LAK gives W2MoO9 (space group Cmmm, orthorhombic) (remark: doubtful: it includes the strain energy of another functional's geometry) an energy of formation of -2.25 eV per atom.
rev-vdW-DF2 predicts that Al4B2N3P3 (space group P3m1) has an energy of formation of -0.50 eV per atom.
r²SCAN predicts that moissanite-6H (carborundum) (started as P63mc) has an energy of formation of -0.36 eV per atom. Experiment gives it a formation enthalpy of -65.2 kJ/mol, or -0.338 eV/atom (6H, 298 K).
rev-vdW-DF2 predicts that SnPtS2Se2 (space group P-3m1, trigonal) has an energy of formation of -0.37 eV per atom.
GGA-PBE gives CsRbSnI6 (space group P42/mmc, tetragonal) (remark: doubtful: it includes the strain energy of another functional's geometry) an energy of formation of -1.05 eV per atom.
MACE-MPA-0 (machine-learned potential) gives BaPbHfZrO6 (space group Pmmm, orthorhombic) an energy of formation of -3.04 eV per atom.
SevenNet-0+D3(BJ) (machine-learned potential) gives TiSi3O8 (space group P3, trigonal) an energy of formation of -2.86 eV per atom.
PET-OMat-S (machine-learned potential) predicts that Fe5Co2PtNi2 (space group P4/mmm, tetragonal) has an energy of formation of -0.02 eV per atom.
LAK predicts that ZnGaAlSe4 (space group I-4) has an energy of formation of -0.89 eV per atom.
SevenNet-0 (machine-learned potential) predicts that orthorhombic magnesium silicon nitride (space group Pna21, orthorhombic) has an energy of formation of -1.22 eV per atom.
PET-OMat-S+D3(BJ) (machine-learned potential) gives Y2ScInN4 (space group Cccm) an energy of formation of -1.42 eV per atom.
MACE-MPA-0 (machine-learned potential) predicts that GaAl4BN6 (space group P3m1, trigonal) has an energy of formation of -1.07 eV per atom.